Simulation summary

rhombohedral FeRh4Si2 (iron rhodium silicide) (R-3m), (0001)-oriented surface, slab thickness = 13.3 Å by DFT (PBEsol) => surface energy 2.0 J/m2
(100)-oriented tetragonal RbSrCl2Br surface (P4/mbm), slab thickness = 11.4 Å by SCAN (remark: doubtful: it includes the strain energy of another functional's geometry) => surface energy 0.3 J/m2
(10-10)-oriented hexagonal intermetallic Y6FeSn2 surface (P-62m), slab thickness = 7.0 Å by r2SCAN meta-GGA (remark: doubtful: it includes the strain energy of another functional's geometry) => surface energy 1.2 J/m2
LaPtAs (P-6m2), (11-20) surface, 10.8 Å film by HSE06 hybrid DFT (remark: doubtful: it includes the strain energy of another functional's geometry) => surface energy 1.2 J/m2
(10-10)-oriented rhombohedral intermetallic Sc4PdNi3 surface (R-3m), slab thickness = 3.9 Å by HSEsol (remark: doubtful: it includes the strain energy of another functional's geometry) => surface energy 1.6 J/m2
(11-20)-oriented trigonal intermetallic YScAu2Ga2 surface (P-3m1), slab thickness = 6.6 Å by HISS (remark: doubtful: it includes the strain energy of another functional's geometry) => surface energy 1.7 J/m2
MgVN2 (R-3m), (11-20) surface, 7.2 Å film by DFT-LDA (remark: doubtful: it includes the strain energy of another functional's geometry) => surface energy 2.5 J/m2
MoCo2Al (Fm-3m), (110) surface, 6.2 Å film by HSE06 hybrid DFT (remark: doubtful: it includes the strain energy of another functional's geometry) => surface energy 2.6 J/m2
tetragonal MgCo4Ge6 (magnesium cobalt germanide) (I-42m), (001)-oriented surface, slab thickness = 12.9 Å by vdW-DF3-opt2 (remark: doubtful: it includes the strain energy of another functional's geometry) => surface energy 1.6 J/m2
cubic TaH2 (tantalum hydride) (Fm-3m), (111)-oriented surface, slab thickness = 5.2 Å by MACE-MPA-0 (machine-learned potential) => surface energy 1.1 J/m2
(11-20)-oriented trigonal Zr2TaSiC4 surface (P3m1), slab thickness = 6.8 Å by BEEF-vdW (remark: doubtful: it includes the strain energy of another functional's geometry) => surface energy 1.5 J/m2
(11-20)-oriented rhombohedral Ba4SiGe surface (R-3m), slab thickness = 5.5 Å by r2SCAN meta-GGA => surface energy 0.4 J/m2